- cubic Na3SbS4: HSE calculated direct band gap 3.14 eV
- Sr2RuH6 (space group Fm-3m): HSE calculated direct band gap 3.69 eV
- CaTeO3 (space group R-3): HSE06+D3 calculated direct band gap 5.19 eV, ρ 4.34 g/cm^3, energy relative to competing phases 86 meV per atom
- CsSbF6 (space group R-3): r²SCAN calculated direct band gap 6.44 eV
- half-Heusler HfCoSb: HSE calculated direct band gap 2.53 eV
- In2ZrI6 (space group P21/c): HSE calculated direct band gap 1.90 eV
- Cs3SbO4 (space group P21/m): r²SCAN calculated direct band gap 3.54 eV
- Cs3TlV2O6F2 (space group P21/m): HSE calculated direct band gap 4.99 eV
- NaYO2 (space group C2/m): HSE calculated direct band gap 5.96 eV
- Na2SnS2 (space group Pnma): HSE calculated direct band gap 2.46 eV
- ordered PtTe0.5Se0.5S (space group Pmc21): HSE calculated direct band gap 1.13 eV
- Ba2RuH6 (space group Fm-3m): HSE calculated direct band gap 3.43 eV
- PbHfSi2O8 (space group Pmma): HSE calculated direct band gap 3.04 eV
- β-KSiH3 (space group Pnma): HSE calculated direct band gap 2.84 eV
- Rb3MoHO4 (space group I4/mcm): HSE calculated direct band gap 2.96 eV
- Li3OI (space group P63/mmc): HSE calculated direct band gap 3.57 eV